IrH(PF3)4* dissociation to Ir(PF3)4* + H* on P/Ir(111) with 5.0 P atoms/nm² (1.61 nm² surface supercell) was studied in RPBE//rev-vdW-DF2, where its activation barrier for the back reaction starting from separately adsorbed products equals 1.27 eV and its transition-state level on the energy profile, with the gas-phase reactant as zero equals 1.99 eV.